Calculated properties

[HSE06 ΔSCF] amorphous HfO2 on amorphous In2O3, In atom (bonded to 4 O at 2.00 to 2.09 Å; 3.4 Å into the amorphous In2O3 from the interface) in a stack (remark: atoms' shifts narrowly missed their lab check; one small model of the interface): In 3d chemical shift from the average binding energy in the bulk-like region of the amorphous In2O3 = 0.20 eV
[HSE06 ΔSCF] amorphous HfO2 on an amorphous InGaZnO4 substrate, In atom (bonded to 5 O at 2.06 to 2.24 Å; 2.6 Å from the defect's centre; 4.1 Å into the amorphous InGaZnO4 from the interface) at an O vacancy (charge +2; 6.5 Å into the amorphous InGaZnO4 from the interface) in a stack (remark: atoms' shifts narrowly missed their lab check; one small model of the interface): change in the same atom's In 3d binding energy on introducing the defect = 0.80 eV